Compound	Space group	Method	Result
Na3B5O8S	P21/c	r2SCAN	hole effective mass along the b axis 2.6 m_0; hole effective mass along c 8.0 m_0
CaCoP₂O₇	P2₁/c, no. 14	r2SCAN+U	hole effective mass m_h* at 5° from [100] 13 m_0